Calculated properties

compound; space group; functional; reflectance at a wavelength of 450 nm [%]; reflectance at a wavelength of 550 nm [%]; reflectance at a wavelength of 633 nm [%]; reflectance at a wavelength of 650 nm [%]
In₄Pd₃Pt; No. 166; r²SCAN; 43; 43; 47; 54